Pr₂MnN₂Cl₂ [I4/mmm, #139] | MACE-MPA-0 (machine-learned potential) | mean atomic volume 18.1 Å3/atom
Cu3Ni [Pm-3m] | PBE | mean atomic volume 11.6 Å3/atom